Computed values

wurtzite AlN (P63mc), interstitial Ru, charge +2 by HSE06 → Ru-N bond length (3 nearest N atoms) 2.13 angstrom, stretching force constant between ruthenium and each of its 3 nearest nitrogen atoms 11.3 eV/Å², interatomic distance r between Ru and its 4th–6th closest N atoms 2.20 angstrom, Ru–N stretching force constant for the 4th to 6th nearest N atoms 7.3 eV/Å², Ru-Al bond length (3 nearest Al atoms) 2.22 angstrom, stretching force constant between ruthenium and each of its 3 nearest aluminum atoms 15.0 eV/Å²